{"formula": "W₃Mo₂S₁₀", "sg": "Cm", "case": "sheet, 2 layers", "xc": "DFT-LDA", "remark": "doubtful", "electron affinity [eV]": 4.21}
{"formula": "BaIrPdO₆(112̄0) slab", "sg": "P312", "case": "5.2 Å film", "xc": "HSE", "remark": "doubtful", "electron affinity [eV]": 5.51}